Computed values

Q: What does r²SCAN give for vanadium in aluminum at 600 K?
A: The solute-induced volume change ΔV per solute atom is -3.06 Å3.